DFT results

Task: estimate the PBEsol result for a zinc dopant on a copper site in TiCu₃ in P6₃/mmc, No. 194 (1 of 18 replaced).
Answer: density of states N(E) averaged over approximately E_F ± 0.4 eV 0.882 states/eV per atom

Q: What does PBEsol give for La substituting for U (12-fold site) in U2Cu2As3O in P4/nmm (25% La)?
A: The density of states N(E) averaged over approximately E_F ± 0.4 eV is 1.051 states/eV per atom, the spin polarization around the Fermi energy is 79.26 %, the total spin moment per cell is 5.883 μB and the largest local spin magnetic moment μ_spin is 1.681 μB.

Task: estimate the HSE06 result for a copper dopant on an iron site (next to 8 Fe) in Fe₃Ge in Fm-3m, No. 225 (doped with 16.7% copper).
Answer: density of states N(E) averaged over approximately E_F ± 0.4 eV 0.390 states/eV per atom, spin polarization around the Fermi energy -43.15 %, total spin moment per cell 13.33 μB and largest local spin magnetic moment μ_spin 3.015 μB

Task: estimate the PBEsol result for an indium dopant on an antimony site in Sc₄CuC₂Sb in P-6m2, No. 187 (1 of 4 replaced).
Answer: density of states N(E) averaged over approximately E_F ± 0.4 eV 0.491 states/eV per atom

Task: estimate the HSE06 result for Mg3Zr2 in R-3m.
Answer: density of states N(E) averaged over approximately E_F ± 0.4 eV 0.522 states/eV per atom

Task: estimate the r2SCAN result for a zinc dopant on a gold site (next to 6 Ag and 6 Au) in Au₇Ag₂ in P-31m, No. 162 (1 of 21 replaced) (remark: doubtful).
Answer: density of states N(E) averaged over approximately E_F ± 0.4 eV 0.280 states/eV per atom

Q: What does PBEsol give for a selenium dopant on a phosphorus site in V₃P in Pm-3n, No. 223 (1 of 8 replaced)?
A: The density of states N(E) averaged over approximately E_F ± 0.4 eV is 0.681 states/eV per atom.

Q: What does r2SCAN give for Cu substituting for Co (site 1 of 4) in Co7Ge4 in P-6m2 (1 in 21)?
A: The density of states N(E) averaged over approximately E_F ± 0.4 eV is 0.767 states/eV per atom, the spin polarization around the Fermi energy is -38.85 %, the total spin moment per cell is 17.08 μB and the largest local spin magnetic moment μ_spin is 1.621 μB.

Task: estimate the r²SCAN+SOC result for B substituting for C (site 5 of 6) in HfTaNbC3 in P3m1 (1 in 24).
Answer: density of states N(E) averaged over approximately E_F ± 0.4 eV 0.358 states/eV per atom

Task: estimate the r²SCAN+rVV10 result for a bromine dopant on a selenium site (site 1 of 3) in TaSn₂S₃Se₃ in P3m1, No. 156 (doped with 16.7% bromine).
Answer: density of states N(E) averaged over approximately E_F ± 0.4 eV 0.315 states/eV per atom

Q: What does PBEsol give for an iron dopant on a silicon site in B2 ruthenium monosilicide (1 of 16 replaced)?
A: The density of states N(E) averaged over approximately E_F ± 0.4 eV is 0.261 states/eV per atom, the spin polarization around the Fermi energy is -23.32 %, the total spin moment per cell is 4.138 μB and the largest local spin magnetic moment μ_spin is 3.119 μB.

Task: estimate the PBEsol result for Ni3Zn3Ga in R-3m.
Answer: density of states N(E) averaged over approximately E_F ± 0.4 eV 0.420 states/eV per atom

Task: estimate the PBEsol result for a neutral rhodium vacancy in Sc₃RhAu₂ in P4/mmm, No. 123 (24 atoms/cell).
Answer: density of states N(E) averaged over approximately E_F ± 0.4 eV 0.802 states/eV per atom

Task: estimate the PBEsol result for a neutral phosphorus vacancy (site 2 of 4) in GaAl₄P₄Sb in Cm, No. 8 (30 atoms/cell).
Answer: density of states N(E) averaged over approximately E_F ± 0.4 eV 0.150 states/eV per atom

Task: estimate the BLYP result for a selenium dopant on a sulfur site (next to 4 Ba and 2 La) in Ba₅La₃S₈ in R-3m, No. 166 (1 of 16 replaced).
Answer: density of states N(E) averaged over approximately E_F ± 0.4 eV 0.369 states/eV per atom

Task: estimate the r2SCAN result for a neutral germanium vacancy in BaPd₂Ge in P6₃/mmc, No. 194 (32 atoms/cell).
Answer: density of states N(E) averaged over approximately E_F ± 0.4 eV 0.529 states/eV per atom

Task: estimate the HSE06 result for a neutral zirconium vacancy (site 1 of 2) in Zr₂TiMo₃N₆ in P312, No. 149 (36 atoms/cell).
Answer: density of states N(E) averaged over approximately E_F ± 0.4 eV 0.282 states/eV per atom

Q: What does optPBE-vdW give for a tellurium dopant on a selenium site in Ni₃InSnSe₂ in R-3m, No. 166 (1 of 8 replaced)?
A: The density of states N(E) averaged over approximately E_F ± 0.4 eV is 0.595 states/eV per atom.

Q: What does r²SCAN+SOC give for SrInB2O6 in R-3?
A: The density of states N(E) averaged over approximately E_F ± 0.4 eV is 0.451 states/eV per atom.

Q: What does r2SCAN give for ScRu4Sn6 in I-42m?
A: The density of states N(E) averaged over approximately E_F ± 0.4 eV is 0.571 states/eV per atom.

Q: What does vdW-DF2 give for Ag4CuIn in Cm?
A: The density of states N(E) averaged over approximately E_F ± 0.4 eV is 0.281 states/eV per atom.

Q: What does HSE06 give for a neutral nitrogen vacancy (next to 1 Hf, 2 Ti and 3 Zr) in HfZr₂TiN₄ in C2/m, No. 12 (32 atoms/cell)?
A: The density of states N(E) averaged over approximately E_F ± 0.4 eV is 0.314 states/eV per atom.

Q: What does r²SCAN+rVV10 give for neutral antisite silver on the nickel sublattice in ZrNi₄Ag in F-43m, No. 216 (24 atoms/cell)?
A: The density of states N(E) averaged over approximately E_F ± 0.4 eV is 0.630 states/eV per atom.

Q: What does r2SCAN give for CrFePd₆ in P4/mmm, No. 123?
A: The density of states N(E) averaged over approximately E_F ± 0.4 eV is 1.032 states/eV per atom, the spin polarization around the Fermi energy is 16.15 % and the largest local spin magnetic moment μ_spin is 3.532 μB.